| formula | system | method | remark | result |
|---|---|---|---|---|
| a 2-atom Fe cluster on a free monolayer of MoS2, with one top S in 16 missing | unreacted with the surface | rev-vdW-DF2 | the same calculation in r2SCAN+rVV10 missed its lab check; only one of the forms has an atom in the vacancy; its magnetic state differs between methods | energy of the heaped or upright form relative to the flat-lying form 2.21 eV |
| Si(100)-(2×1), with one H on each dimer atom | etch step (*Si)2(*SiH)Si• + BCl3(g) → (*Si)2(*SiH)SiCl + BCl2(g) (the dangling bond taking Cl from BCl3), 1.18 nm² cell | r2SCAN+rVV10 | - | ΔE_ZPE, adsorbed reactant to TS -0.03 eV; zero-point energy difference, transition state minus isolated reactants -0.03 eV; change in zero-point energy upon adsorption, before reaction 0 eV; ΔE_ZPE (separated reactants → separated products) -0.04 eV |
| CuAu-ordered Ga₀.₅Al₀.₅As | niobium on the gallium site, an ordered alloy, with the pure elements as reservoirs | hybrid DFT (HSE06) | a hybrid suits this metal reservoir poorly; not checked against measurements | formation energy (EF = Eg/2) 1.77 eV; stable charge state q at midgap EF 0.00 e; formation energy in the +1 charge state with the Fermi level at the valence band maximum 1.26 eV; formation energy in the 0 charge state with the Fermi level at the valence band maximum 1.77 eV |
| β-ZrF₄ (100) surface | ligand transfer F* + SiFCl3 → Cl* + SiF2Cl2, which hands Cl to a top Zr atom (originally bonded to 6 F), 1.54 nm² cell | transition-state theory on RPBE//r2SCAN+rVV10 | r2SCAN+rVV10 missed its lab check on barriers | log10 of the reaction rate per free site (s⁻¹) from the gas at 1 Torr and 150 °C -21.6; log10 of the reaction rate per free site (s⁻¹) from the gas at 1 Torr and 250 °C -17.5; log10 of the reaction rate per free site (s⁻¹) from the gas at 1 Torr and 350 °C -14.7 |
| bare monoclinic ZrO2(-111) | reaction Zr(NMe2)4 → Zr(NMe2)3* + NMe2* (dissociative adsorption), 1.33 nm² cell | HSE06-D3(BJ)//r2SCAN+rVV10 | other bonds change too | computed energy gap of the thin slab including surface states with the products bound to the surface 3.17 eV |
| zinc adatom on hafnium (0001) | - | transition-state theory on RPBE with PBEsol's prefactor | the same calculation in r2SCAN+rVV10 missed its lab check on barriers; the slab's magnetism may be an artefact | hop frequency per pathway in the easiest direction at 25 °C 6.4e+09 s⁻¹; hop frequency per pathway in the easiest direction at 100 °C 2.1e+10 s⁻¹; hop frequency per pathway in the easiest direction at 250 °C 7.9e+10 s⁻¹ |
| H diffusion along the Σ7 (321)[-111] symmetric tilt grain boundary in bcc Mo | - | RPBE | the same calculation in r2SCAN missed its lab check | barrier to interstitial diffusion of H along [1̄11] 0.17 eV; barrier to interstitial diffusion of H along [14̄5] 0.94 eV |
| clean Cu(111) + 1.5 O/nm² | recoil ejection of Cu from the surface, kick along the outward normal to the Cu atom, which has 9 Cu-Cu and 1 Cu-O bonds to the surface and lies 1.09 Å below the highest atom, 0.66 nm² cell at 0 K, one trajectory after a recoil of 6.243 eV | r2SCAN molecular dynamics | - | backward pull on the Cu atom 13.57 fs into the trajectory 1.66 eV/Å; backward pull on the Cu atom 24.73 fs into the trajectory 1.09 eV/Å; backward pull on the Cu atom 38.92 fs into the trajectory 1.62 eV/Å; backward pull on the Cu atom 54.69 fs into the trajectory 1.89 eV/Å; backward pull on the Cu atom 69.46 fs into the trajectory 1.70 eV/Å; backward pull on the Cu atom 90.45 fs into the trajectory 1.62 eV/Å |